When monoclinic Ba6I3P2Rh (space group C2/m) is calculated with r²SCAN+rVV10 shifted to the HSE06 gap, the n (λ = 589 nm, E nearly ⊥ ab) is 3.32, the index of refraction at 4° to the a-axis for a wavelength of 589 nm is 3.57 and the refractive index at 589 nm for light polarized along b is 3.58.

We ran r²SCAN+rVV10 on rhombohedral Cl3I3KTa (space group R3m) and found that its distance to the convex hull is 68 meV per atom, its cohesive energy Ec is 3.47 eV per atom, its density is 3.77 g/cm^3 and its formation energy with SOC is -1.269 eV per atom.

We ran r²SCAN+rVV10 on tetragonal Bi2Nb (space group I4/mcm) and found that its small-sphere absorption in water over the 400–700 nm range is 9.6 μm²/μm³ and its small-sphere absorption in water over the 700–1350 nm range is 4.7 μm²/μm³.

We ran r²SCAN on Hf3Fe2Co (space group P4/mmm) and found that its unscreened plasma frequency is 3.49 eV, its root-mean-square Fermi velocity is 4.14 ×10⁵ m/s, its interconnect figure of merit ρλ is 17.9 ×10⁻¹⁶ Ω m², its plasma frequency along the direction where it is lowest is 3.45 eV, its largest intraband plasma frequency is 3.57 eV and its ρλ along the most favorable axis is 17.4 ×10⁻¹⁶ Ω m².